Computed values

compound; system; method; remark; result
dissociation of adsorbed CH3OH into adsorbed CH3O and H on Mo(110); -; optB88-vdW//rev-vdW-DF2; not checked against measurements; reaction energy E_rxn, non-interacting separate adsorbates -1.58 eV
CH2CHCHCH2* + O* -> CH2CHCHCH* + OH* on Ru (10-15); -; rev-vdW-DF2; not checked against measurements; reaction energy E_rxn, non-interacting separate adsorbates 0.67 eV
amorphous SiO2 with 4.1 OH per nm², carrying the product of O-H* + Mo(cht)(CO)3 → O-Mo(CO)3(cht·H)*; reaction Mo(CO)3(cht·H)* + H2 → MoH(CO)3(cht·H)* + H* (with that H on an atom that held the fragment), A = 1.45 nm² per cell; ωB97M-V//r2SCAN+rVV10; "not checked against measurements; a product has no bond to the surface, and might desorb; one patch of a glass that a learned potential made; other bonds change too; the reference surface relaxed to a lower form; the slab has a lower form"; reaction energy with the products still adsorbed, referenced to the separated reactants 0.06 eV